First-principles data

When the (100) surface of SiGeC2 [P-4m2] (11.0 Å film, hydrogen-capped) is calculated with r2SCAN, the ionization potential is 4.83 eV.
When a (100) slab of monoclinic GeN$_{2}$OSi [No. 4] (4.8 Å thick) is calculated with r2SCAN+rVV10, the ionization potential is 7.17 eV.
When a (100) slab of tetragonal GeO$_{4}$Sn [No. 113] (9.2 Å thick) is calculated with PBEsol, the ionization potential is 7.98 eV.
We ran r2SCAN on a (110) slab of zincblende CdO (14.2 Å thick) and found that its ionization potential is 5.86 eV.
We ran PBE+D2 on a (110) slab of sinoite (N$_{2}$OSi$_{2}$) (4.7 Å thick) and found that its ionization potential is 6.77 eV.
When a nanosheet of monoclinic Ge$_{2}$Se$_{3}$Sn$_{2}$Te [No. 6] (layer number N = 1) is calculated with PBE0@PBE (remark: doubtful), the ionization potential is 4.58 eV.
We ran r2SCAN on a nanosheet of AlGa$_{2}$In$_{3}$Se$_{6}$ (remark: doubtful) and found that its ionization potential is 6.38 eV.
We ran PBEsol on the (010) surface of orthorhombic CaCl2 [Pnnm] (9.7 Å film) and found that its ionization potential is 7.76 eV.
When a (010) slab of orthorhombic HfO$_{4}$Si [No. 65] (9.8 Å thick) is calculated with PBEsol, the ionization potential is 6.85 eV.
We ran PW91 on a (010) slab of monoclinic Ge$_{2}$SeSnTe$_{2}$ [No. 8] (8.3 Å thick) and found that its ionization potential is 4.69 eV.
We ran PBE0@PBE on a (11$\bar{2}$0) slab of rhombohedral Al$_{2}$PSb [No. 160] (8.3 Å thick) and found that its ionization potential is 5.80 eV.
We ran optB88-vdW on a sheet of Sn2GeZnO4 [Pm] (1 layer) (remark: doubtful) and found that its ionization potential is 4.84 eV.
We ran r2SCAN on a (110) slab of cubic KNaSe [No. 216] (5.2 Å thick) and found that its ionization potential is 3.75 eV.
When a (100) slab of monoclinic O$_{3}$SnZn [No. 12] (12.6 Å thick) is calculated with r2SCAN, the ionization potential is 6.43 eV.
When a (010) slab of monoclinic LiNaSb$_{2}$Se$_{4}$ [No. 8] (5.7 Å thick) is calculated with LDA, the ionization potential is 5.10 eV.
We ran r2SCAN on a sheet of MoSeTe [P-3m1] (1 layer) (remark: doubtful) and found that its ionization potential is 4.90 eV.
We ran LDA on a (100) slab of orthorhombic Al$_{4}$As$_{2}$InP$_{3}$ [No. 44] (6.0 Å thick) and found that its ionization potential is 5.42 eV.
When a nanosheet of monoclinic Bi$_{2}$S$_{3}$Sb$_{2}$SeTe$_{2}$ [No. 8] (2-layer) is calculated with SCAN (remark: doubtful), the ionization potential is 4.88 eV.
When the (100) surface of TiVO4 [P-421m] (9.1 Å film) is calculated with r2SCAN+rVV10, the ionization potential is 5.79 eV.
When a (11$\bar{2}$0) slab of hexagonal Cl$_{2}$ITl$_{3}$ [No. 187] (4.6 Å thick) is calculated with PBE, the ionization potential is 5.40 eV.
We ran vdW-DF-cx on a nanosheet of trigonal SSeW [No. 156] (2-layer) (remark: doubtful) and found that its ionization potential is 5.69 eV.
We ran PBEsol on a nanosheet of S$_{2}$W (biaxially strained in-plane by +0.5%) and found that its ionization potential is 5.75 eV.
We ran HSE06@PBE on a (10$\bar{1}$0) slab of wurtzite MgS (10.5 Å thick) and found that its ionization potential is 7.09 eV.
We ran PBEsol on the (11-20) surface of Cd2HgS2Te [P3m1] (6.4 Å film) and found that its ionization potential is 5.54 eV.
In the lab, the (110) surface of InP (F-43m) shows an ionisation energy of 5.69 eV ((110) face, photothreshold). When the (110) surface of zinc-blende InP [F-43m] (8.3 Å film) is calculated with PW91, the ionization potential is 5.25 eV.
We ran PBEsol on a (11$\bar{2}$0) slab of CuPt-ordered AsGa$_{2}$P (7.8 Å thick) and found that its ionization potential is 5.15 eV.
We ran LDA on a (111) slab of diamond cubic Si [No. 227] (6.3 Å layer with hydrogen surface passivation) and found that its ionization potential is 5.01 eV.
We ran r2SCAN+D3(BJ) on the (100) surface of ZrTiO4 [Pmma] (7.8 Å film) and found that its ionization potential is 6.94 eV.
Measurements on MgO (Fm-3m) find an ionisation energy of 9.1 eV (UPS). When a (110) slab of rocksalt MgO (16.5 Å thick) is calculated with PBEsol, the ionization potential is 4.75 eV.
In experiments on O2Si (amorphous), the ionisation energy is 9.4 eV. We ran PBEsol on a (001) slab of α-cristobalite O$_{2}$Si [No. 92] (5.3 Å thick) and found that its ionization potential is 7.79 eV.
We ran LDA on a (100) slab of tetragonal HfO$_{2}$ (10.8 Å thick) and found that its ionization potential is 6.20 eV.
When a (110) slab of zincblende GeSi (13.9 Å layer with hydrogen surface passivation) is calculated with LDA, the ionization potential is 4.53 eV.